Computed values

WRuB (No. 63) by r²SCAN → average volume per atom 12 Å^3/atom
K$_2$BaSn$_4$ (No. 109) by PBE → average volume per atom 43 Å^3/atom
ReRuB$_4$ (No. 187) by r²SCAN → average volume per atom 9 Å^3/atom
ZrTi$_2$S$_6$ (No. 162) by optB86b-vdW → average volume per atom 20 Å^3/atom
Li3Be2B (R-3m), no spin by r²SCAN → average volume per atom 15 Å^3/atom
Be$_3$BN$_3$ (No. 176) by r²SCAN → average volume per atom 8 Å^3/atom
RbYbLuF$_6$ (No. 156) by r²SCAN → average volume per atom 16 Å^3/atom
TlFe(CO$_3$)$_2$ (No. 167) by r²SCAN → average volume per atom 13 Å^3/atom